Relaxed structures from a DFT study of P on Sb's site at the Sb core of the 90° Shockley partial in GaSb (F-43m)

They can include metastable forms and reference structures, such as a clean host or a free molecule. Learned potentials proposed many of the starting structures, and made any amorphous part.

The defect in the dipole's cell (Ga288PSb287, charge -2), relaxed in r2SCAN:
576
Lattice="21.2393 -21.3152 0.0118 23.7565 21.3152 -0.032 0 0 17.3492" pbc="T T T"
Sb 22.117 -18.212 0.029
Ga 24.59 -17.315 0.021
Sb 24.483 -14.659 0.014
Sb 16.969 -14.649 0.024
Ga 19.475 -13.756 0.023
Ga 26.948 -13.727 0.003
Sb 11.881 -11.11 0.027
Sb 19.441 -11.092 0.015
Sb 26.909 -11.088 -0.002
Ga 21.949 -10.207 0.008
Sb 21.981 -7.546 0.006
Ga 24.488 -6.654 -0.002
Ga 31.887 -6.74 0.005
Ga 9.303 -6.626 0.023
Ga 16.981 -6.647 0.003
Sb 31.956 -4.12 -0.008
Sb 9.212 -3.96 0.026
Sb 17.105 -3.985 -0.005
Sb 24.609 -3.995 -0.005
Sb 39.162 -4.035 0.046
Ga 4.146 -3.107 0.028
Ga 19.656 -3.105 -0.002
P 33.948 -0.716 0.013
Sb 20.012 -0.457 -0.002
Sb 41.283 -0.464 0.035
Sb 38.345 3.045 0.025
Sb 22.86 3.104 -0.007
Sb 15.52 3.238 -0.002
Ga 33.093 3.871 0.04
Ga 25.39 4.003 -0.01
Ga 40.832 4.002 0.012
Ga 17.997 4.065 -0.002
Sb 33.105 6.572 0.013
Sb 18.065 6.699 0
Sb 25.505 6.662 -0.006
Ga 28.032 7.536 -0.002
Ga 35.631 7.504 0.006
Ga 20.551 7.574 -0.007
Sb 20.57 10.221 0
Sb 28.066 10.202 -0.001
Ga 15.6 11.079 0.015
Ga 23.06 11.113 -0.007
Ga 30.586 11.083 0.013
Sb 23.018 13.767 -0.003
Sb 30.557 13.756 0.001
Ga 18.025 14.637 0.012
Ga 25.512 14.654 -0.006
Sb 25.407 17.311 -0.006
Ga 20.374 18.198 0.01
Ga 34.358 -3.026 0.093
Sb 3.777 -0.45 0.111
Ga 1.234 0.444 0.053
Ga 8.602 0.428 0.084
Ga 38.733 0.377 0.145
Sb 15.563 13.716 0.052
Ga 14.949 0.679 0.342
Ga 12.661 0.666 1.342
Sb 13.227 -3.863 2.006
Sb 11.88 3.158 2.024
Sb 30.63 -11.09 2.138
Ga 13.172 -6.553 2.099
Sb 28.298 -4.025 2.147
Ga 30.792 -3.162 2.137
Ga 15.857 -3.045 2.143
Sb 31.166 -0.526 2.099
Ga 26.278 0.452 2.094
Sb 26.645 3.099 2.147
Ga 29.226 3.948 2.147
Ga 7.031 4.055 2.127
Ga 14.29 4.154 2.131
Ga 9.418 7.598 2.095
Sb 18.384 -18.202 2.202
Ga 20.868 -17.301 2.198
Sb 20.75 -14.646 2.187
Sb 28.192 -14.621 2.154
Ga 15.657 -13.8 2.193
Ga 23.241 -13.759 2.179
Sb 15.652 -11.11 2.178
Sb 23.197 -11.103 2.173
Ga 33.132 -10.27 2.154
Ga 10.624 -10.173 2.198
Ga 18.174 -10.208 2.186
Ga 25.685 -10.205 2.17
Sb 25.708 -7.554 2.166
Sb 33.115 -7.649 2.151
Sb 10.634 -7.473 2.186
Sb 18.211 -7.534 2.189
Ga 20.739 -6.655 2.178
Ga 28.201 -6.675 2.152
Ga 35.551 -6.672 2.21
Sb 5.456 -3.973 2.205
Sb 20.865 -3.992 2.182
Sb 35.538 -4.028 2.246
Ga 23.395 -3.092 2.163
Ga 7.963 -3.024 2.239
Ga 37.974 -3.038 2.211
Sb 37.318 -0.478 2.215
Sb 16.413 -0.429 2.242
Sb 23.724 -0.442 2.154
Ga 33.801 0.258 2.158
Ga 18.905 0.451 2.198
Ga 42.52 0.457 2.171
Sb 34.352 2.911 2.204
Sb 4.596 3.099 2.179
Sb 19.151 3.108 2.168
Ga 36.962 3.841 2.183
Ga 21.649 4.005 2.164
Sb 29.303 6.627 2.158
Sb 36.894 6.554 2.169
Sb 21.764 6.662 2.162
Sb 14.353 6.764 2.163
Ga 31.854 7.476 2.195
Ga 16.844 7.58 2.168
Ga 24.266 7.561 2.162
Sb 16.847 10.214 2.177
Sb 24.304 10.221 2.165
Sb 31.873 10.179 2.178
Ga 19.325 11.106 2.167
Ga 26.811 11.111 2.165
Sb 19.28 13.751 2.171
Sb 26.786 13.775 2.167
Ga 21.757 14.645 2.167
Ga 29.295 14.676 2.172
Sb 21.646 17.294 2.165
Ga 24.116 18.193 2.161
Sb 23.784 20.852 2.173
Ga 5.086 0.455 2.263
Sb 7.678 -0.359 2.423
Sb 12.67 -0.379 3.874
Ga 12.079 -2.975 4.229
Ga 29.915 0.401 4.208
Ga 38.801 0.407 4.181
Ga 10.674 4.112 4.224
Sb 10.659 6.741 4.247
Sb 24.482 -14.657 4.349
Ga 26.959 -13.765 4.338
Sb 19.449 -11.097 4.348
Sb 26.908 -11.119 4.333
Ga 14.391 -10.167 4.336
Ga 21.955 -10.212 4.342
Ga 29.39 -10.244 4.313
Sb 21.988 -7.553 4.339
Sb 29.385 -7.614 4.319
Sb 14.408 -7.47 4.308
Ga 31.884 -6.829 4.317
Ga 24.49 -6.654 4.333
Sb 31.895 -4.22 4.293
Sb 24.612 -3.999 4.327
Sb 39.2 -4.035 4.341
Ga 19.619 -3.083 4.347
Ga 27.12 -3.109 4.312
Sb 27.408 -0.459 4.292
Sb 41.337 -0.456 4.335
Sb 30.454 3.025 4.333
Sb 15.438 3.104 4.274
Sb 22.872 3.108 4.329
Sb 38.35 3.06 4.344
Sb 8.207 3.228 4.33
Ga 17.924 3.993 4.33
Ga 25.404 4.003 4.316
Ga 40.839 4.006 4.329
Sb 18.035 6.649 4.333
Sb 25.519 6.669 4.324
Ga 20.525 7.542 4.329
Ga 35.632 7.487 4.338
Ga 13.132 7.61 4.331
Ga 28.047 7.553 4.319
Sb 13.121 10.232 4.332
Sb 20.556 10.195 4.33
Sb 28.09 10.228 4.327
Ga 15.607 11.096 4.337
Ga 23.045 11.096 4.334
Ga 30.616 11.131 4.334
Sb 15.573 13.731 4.343
Sb 23.007 13.751 4.335
Sb 30.621 13.823 4.332
Ga 18.04 14.638 4.338
Ga 25.498 14.64 4.334
Sb 25.384 17.296 4.332
Ga 20.408 18.202 4.337
Sb 22.126 -18.206 4.366
Ga 24.601 -17.308 4.362
Sb 16.98 -14.649 4.355
Ga 19.485 -13.758 4.354
Sb 11.88 -11.122 4.36
Ga 16.954 -6.609 4.356
Ga 9.387 -6.504 4.363
Sb 17.044 -3.935 4.364
Sb 9.412 -3.792 4.366
Ga 4.113 -3.121 4.362
Sb 3.76 -0.46 4.366
Sb 19.984 -0.435 4.423
Ga 15.155 0.431 4.391
Ga 1.249 0.453 4.351
Ga 22.534 0.457 4.357
Ga 33.102 3.789 4.395
Sb 33.112 6.518 4.373
Ga 34.31 -3.259 4.468
Ga 8.79 0.66 4.698
Sb 33.907 -0.658 4.86
Ga 11.073 0.652 5.699
Sb 31.263 -0.651 6.215
Ga 30.783 -3.238 6.443
Sb 37.764 -0.475 6.441
Sb 11.822 3.143 6.372
Ga 9.429 7.58 6.437
Sb 18.368 -18.204 6.538
Ga 20.859 -17.308 6.536
Sb 20.745 -14.649 6.527
Sb 28.19 -14.612 6.522
Ga 15.703 -13.751 6.519
Ga 23.239 -13.764 6.521
Sb 15.674 -11.077 6.502
Sb 23.194 -11.106 6.514
Sb 30.634 -11.098 6.479
Ga 10.624 -10.179 6.525
Ga 18.194 -10.198 6.513
Ga 25.684 -10.211 6.5
Ga 33.12 -10.237 6.511
Sb 25.706 -7.56 6.501
Sb 33.115 -7.614 6.512
Sb 10.632 -7.479 6.528
Sb 18.228 -7.535 6.506
Ga 20.751 -6.655 6.506
Ga 28.202 -6.692 6.489
Ga 13.166 -6.557 6.497
Sb 5.428 -4.009 6.521
Sb 20.878 -3.997 6.5
Sb 28.285 -4.048 6.484
Sb 13.214 -3.863 6.486
Ga 7.921 -3.053 6.515
Ga 23.407 -3.098 6.496
Ga 37.978 -3.141 6.508
Sb 23.756 -0.45 6.507
Ga 26.269 0.47 6.475
Ga 42.553 0.461 6.491
Sb 4.595 3.112 6.522
Sb 19.125 3.1 6.504
Sb 26.632 3.115 6.49
Ga 14.307 4.011 6.46
Ga 21.64 3.992 6.494
Ga 29.195 3.986 6.471
Ga 37.056 3.967 6.521
Ga 7.041 4.067 6.526
Sb 36.954 6.64 6.508
Sb 14.332 6.66 6.478
Sb 21.757 6.654 6.498
Sb 29.29 6.653 6.493
Ga 24.264 7.546 6.493
Ga 31.839 7.503 6.508
Ga 16.813 7.552 6.494
Sb 16.832 10.198 6.503
Sb 24.3 10.206 6.499
Sb 31.867 10.195 6.503
Ga 19.32 11.079 6.497
Ga 26.808 11.09 6.498
Sb 19.286 13.724 6.492
Sb 26.774 13.753 6.5
Ga 21.758 14.644 6.505
Ga 29.281 14.645 6.497
Sb 21.658 17.297 6.505
Ga 24.129 18.202 6.508
Sb 23.843 20.869 6.515
Ga 35.601 -6.771 6.552
Sb 35.574 -4.148 6.59
Ga 15.809 -3.004 6.557
Sb 7.336 -0.436 6.621
Ga 4.855 0.448 6.575
Ga 18.674 0.457 6.582
Sb 34.54 3.02 6.602
Sb 16.071 -0.343 6.74
Ga 35.295 0.44 6.833
Sb 11.071 -0.412 8.208
Ga 30.16 0.429 8.491
Ga 29.413 -10.203 8.648
Sb 14.443 -7.518 8.644
Ga 27.135 -3.095 8.649
Ga 11.708 -3.006 8.557
Sb 27.562 -0.455 8.576
Ga 38.902 0.419 8.619
Sb 30.486 3.076 8.618
Ga 10.687 4.089 8.559
Sb 10.648 6.716 8.605
Ga 13.132 7.563 8.642
Sb 13.125 10.189 8.648
Sb 22.122 -18.209 8.709
Ga 24.595 -17.31 8.7
Sb 24.49 -14.652 8.69
Sb 16.974 -14.642 8.697
Ga 19.482 -13.753 8.697
Ga 26.956 -13.717 8.679
Sb 11.882 -11.106 8.7
Sb 19.444 -11.088 8.689
Sb 26.921 -11.075 8.672
Ga 14.404 -10.198 8.674
Ga 21.953 -10.204 8.682
Sb 29.43 -7.559 8.659
Sb 21.985 -7.543 8.68
Ga 24.494 -6.651 8.671
Ga 31.923 -6.695 8.675
Ga 9.302 -6.627 8.697
Ga 16.98 -6.645 8.678
Sb 39.204 -4.09 8.661
Sb 9.21 -3.961 8.701
Sb 17.104 -3.983 8.67
Sb 24.619 -3.991 8.666
Sb 31.971 -4.048 8.665
Ga 4.148 -3.11 8.708
Ga 19.655 -3.103 8.673
Sb 20.015 -0.455 8.673
Sb 41.397 -0.465 8.673
Ga 22.533 0.459 8.654
Sb 8.27 3.107 8.664
Sb 22.861 3.108 8.666
Sb 38.353 3.053 8.696
Sb 15.519 3.237 8.671
Ga 33.093 3.891 8.706
Ga 25.393 4.004 8.66
Ga 40.845 4.011 8.685
Ga 17.994 4.073 8.669
Sb 33.106 6.587 8.68
Sb 18.061 6.708 8.669
Sb 25.506 6.663 8.668
Ga 28.035 7.533 8.669
Ga 35.635 7.51 8.671
Ga 20.549 7.576 8.667
Sb 20.568 10.222 8.673
Sb 28.066 10.2 8.673
Ga 15.609 11.059 8.684
Ga 23.059 11.11 8.67
Ga 30.589 11.074 8.68
Sb 15.582 13.69 8.715
Sb 23.018 13.763 8.674
Sb 30.557 13.75 8.673
Ga 18.052 14.588 8.663
Ga 25.512 14.651 8.673
Sb 25.409 17.308 8.675
Ga 20.403 18.184 8.674
Ga 34.475 -3.262 8.812
Sb 3.788 -0.452 8.802
Ga 1.252 0.449 8.755
Ga 8.598 0.427 8.762
Ga 14.948 0.678 9.016
Sb 35.004 -0.685 9.283
Ga 12.66 0.665 10.016
Sb 13.227 -3.862 10.681
Sb 37.591 -0.651 10.651
Sb 11.88 3.157 10.698
Sb 28.19 -14.622 10.83
Sb 23.2 -11.101 10.847
Sb 30.625 -11.096 10.813
Ga 33.125 -10.28 10.825
Ga 25.689 -10.201 10.844
Sb 33.111 -7.657 10.828
Sb 25.715 -7.549 10.838
Ga 28.211 -6.667 10.825
Ga 13.172 -6.552 10.774
Sb 28.309 -4.012 10.822
Ga 30.809 -3.153 10.841
Ga 23.398 -3.091 10.833
Ga 15.857 -3.044 10.817
Sb 31.093 -0.495 10.763
Sb 23.741 -0.442 10.82
Ga 26.303 0.453 10.762
Sb 19.15 3.113 10.84
Sb 26.648 3.101 10.819
Ga 29.228 3.945 10.827
Ga 21.65 4.008 10.839
Ga 7.031 4.053 10.803
Ga 14.29 4.152 10.805
Sb 29.304 6.624 10.831
Sb 36.885 6.557 10.84
Sb 21.762 6.666 10.839
Sb 14.353 6.761 10.837
Ga 9.416 7.593 10.769
Ga 16.845 7.578 10.845
Ga 24.266 7.56 10.837
Sb 24.303 10.219 10.842
Ga 19.327 11.1 10.846
Ga 26.811 11.108 10.841
Sb 26.785 13.772 10.845
Ga 21.757 14.64 10.846
Ga 29.296 14.67 10.846
Sb 21.645 17.291 10.847
Ga 24.115 18.192 10.842
Sb 18.383 -18.199 10.879
Ga 20.872 -17.3 10.877
Sb 20.749 -14.645 10.863
Ga 15.654 -13.803 10.865
Ga 23.242 -13.757 10.854
Sb 15.65 -11.112 10.853
Ga 10.624 -10.173 10.873
Ga 18.173 -10.21 10.86
Sb 10.634 -7.473 10.86
Sb 18.21 -7.535 10.863
Ga 35.589 -6.816 10.926
Ga 20.738 -6.656 10.85
Sb 5.457 -3.977 10.883
Sb 20.867 -3.992 10.854
Ga 38.001 -3.263 10.85
Ga 7.962 -3.026 10.916
Sb 16.414 -0.428 10.916
Ga 18.905 0.455 10.871
Ga 42.5 0.461 10.87
Sb 34.288 3.001 10.936
Sb 4.597 3.098 10.857
Ga 36.934 3.843 10.851
Ga 31.853 7.48 10.873
Sb 16.848 10.211 10.858
Sb 31.872 10.181 10.852
Sb 19.281 13.743 10.852
Sb 23.77 20.851 10.867
Sb 35.563 -4.196 11
Ga 5.088 0.453 10.952
Sb 7.679 -0.361 11.104
Ga 33.556 0.426 11.178
Sb 12.671 -0.379 12.548
Ga 12.08 -2.975 12.904
Ga 29.92 0.4 12.949
Sb 15.439 3.104 12.949
Ga 10.675 4.108 12.898
Sb 10.657 6.736 12.922
Sb 22.126 -18.209 13.044
Ga 24.6 -17.309 13.038
Sb 16.963 -14.663 13.031
Sb 24.479 -14.659 13.024
Ga 19.474 -13.769 13.029
Ga 26.957 -13.767 13.013
Sb 11.881 -11.119 13.035
Sb 19.442 -11.106 13.022
Sb 26.905 -11.121 13.008
Ga 14.391 -10.166 13.012
Ga 21.95 -10.218 13.016
Ga 29.386 -10.247 12.989
Sb 21.985 -7.558 13.012
Sb 29.379 -7.616 12.995
Sb 14.409 -7.47 12.982
Ga 31.878 -6.834 12.994
Ga 24.488 -6.656 13.004
Ga 16.955 -6.609 13.03
Ga 9.388 -6.506 13.038
Sb 31.886 -4.221 12.991
Sb 24.61 -4.001 12.997
Sb 17.046 -3.935 13.037
Sb 9.415 -3.794 13.042
Ga 4.11 -3.122 13.04
Ga 19.62 -3.082 13.019
Ga 27.116 -3.106 12.989
Sb 3.746 -0.462 13.049
Sb 27.406 -0.456 12.974
Sb 41.198 -0.466 12.975
Ga 1.227 0.448 13.046
Ga 38.603 0.428 12.989
Ga 22.542 0.455 13.025
Sb 30.446 3.034 13.024
Sb 22.874 3.107 13.002
Sb 38.304 3.081 13.019
Sb 8.209 3.225 13.004
Ga 17.925 3.993 13.005
Ga 25.406 3.999 12.993
Ga 40.827 3.988 13.005
Sb 18.035 6.649 13.011
Sb 25.52 6.665 12.998
Ga 20.524 7.545 13.008
Ga 28.049 7.547 12.998
Ga 35.629 7.491 13.02
Ga 13.13 7.604 13.004
Sb 13.118 10.224 13.005
Sb 20.553 10.2 13.015
Sb 28.091 10.223 13.002
Ga 15.612 11.059 13.038
Ga 23.043 11.096 13.012
Ga 30.616 11.13 13.011
Sb 23.003 13.752 13.017
Sb 30.622 13.821 13.007
Ga 18.039 14.613 13.03
Ga 25.495 14.639 13.011
Sb 25.38 17.296 13.013
Ga 20.392 18.201 13.012
Sb 39.195 -4.059 13.06
Ga 34.304 -3.273 13.148
Sb 19.989 -0.434 13.091
Ga 15.157 0.432 13.065
Ga 33.074 3.852 13.142
Sb 33.098 6.559 13.074
Sb 15.583 13.686 13.082
Ga 8.796 0.659 13.374
Sb 33.853 -0.679 13.59
Ga 11.078 0.653 14.374
Sb 31.232 -0.674 14.971
Sb 11.823 3.143 15.047
Ga 14.308 4.011 15.135
Ga 9.427 7.576 15.111
Sb 18.352 -18.211 15.213
Ga 20.849 -17.317 15.208
Sb 20.735 -14.658 15.202
Sb 28.188 -14.615 15.196
Ga 15.69 -13.763 15.199
Ga 23.23 -13.771 15.195
Sb 15.668 -11.087 15.176
Sb 23.186 -11.113 15.188
Sb 30.629 -11.104 15.154
Ga 10.625 -10.178 15.203
Ga 18.188 -10.204 15.188
Ga 25.676 -10.218 15.175
Ga 33.117 -10.247 15.182
Sb 25.695 -7.567 15.174
Sb 33.098 -7.628 15.19
Sb 10.634 -7.479 15.203
Sb 18.226 -7.539 15.18
Ga 20.749 -6.658 15.179
Ga 28.188 -6.697 15.165
Ga 13.168 -6.556 15.172
Sb 28.261 -4.054 15.163
Sb 5.43 -4.01 15.194
Sb 20.876 -4 15.172
Sb 13.217 -3.863 15.16
Ga 30.76 -3.269 15.157
Ga 37.937 -3.158 15.218
Ga 7.923 -3.054 15.189
Ga 23.405 -3.101 15.169
Ga 15.811 -3.004 15.231
Sb 23.751 -0.453 15.18
Sb 37.632 -0.507 15.249
Ga 4.86 0.447 15.245
Ga 42.426 0.44 15.179
Ga 26.263 0.466 15.162
Sb 4.596 3.11 15.195
Sb 19.127 3.098 15.178
Sb 26.628 3.111 15.171
Ga 37.01 3.947 15.225
Ga 21.641 3.99 15.168
Ga 29.19 3.981 15.17
Ga 7.042 4.066 15.2
Sb 36.939 6.625 15.188
Sb 14.332 6.66 15.154
Sb 21.759 6.652 15.173
Sb 29.289 6.651 15.176
Ga 16.816 7.542 15.18
Ga 24.265 7.544 15.169
Ga 31.83 7.523 15.209
Sb 16.836 10.184 15.202
Sb 24.301 10.205 15.174
Sb 31.864 10.209 15.188
Ga 19.316 11.089 15.185
Ga 26.809 11.089 15.172
Sb 19.275 13.738 15.199
Sb 26.775 13.752 15.174
Ga 29.281 14.644 15.171
Ga 21.748 14.653 15.183
Sb 21.639 17.309 15.19
Ga 24.113 18.206 15.182
Sb 23.762 20.866 15.181
Ga 35.568 -6.745 15.251
Sb 35.519 -4.114 15.312
Sb 7.34 -0.437 15.294
Ga 18.678 0.455 15.254
Sb 34.514 2.958 15.299
Sb 16.073 -0.343 15.413
Ga 35.148 0.331 15.664
Sb 11.074 -0.412 16.882
Ga 11.71 -3.006 17.231
Ga 30.138 0.401 17.221
Ga 10.688 4.091 17.234
Ga 14.402 -10.2 17.349
Ga 29.398 -10.221 17.322
Sb 29.4 -7.585 17.333
Sb 14.443 -7.52 17.318
Ga 27.12 -3.094 17.332
Sb 27.537 -0.455 17.273
Ga 22.529 0.456 17.329
Sb 8.271 3.108 17.338
Sb 30.482 3.056 17.307
Sb 10.649 6.718 17.28
Ga 13.133 7.566 17.318
Sb 13.122 10.192 17.323
